- the reaction Ni(CH2CHCH2)2* → Ni(CH2CHCH2)(CH2CCH2)* + H* on Ni-terminated δ-Ni2Si(100) (axes b < a < c) precovered with 8.6 SiCl per nm², 1.05 nm² cell: harmonic transition-state theory on rev-vdW-DF2 (remark: this method missed its lab check on clean surfaces' barriers; the surface itself rearranges; the layer rearranges into a lower form than its reference; an adsorbed state may be short-lived; the layer has a lower arrangement that the search missed; the layer rearranges into a higher form than its reference, and a lower one may exist; the barrier may be too low, as DFT didn't follow the whole path) log10(k_rev/s⁻¹) at 300 °C, per site at unit coverages -17.0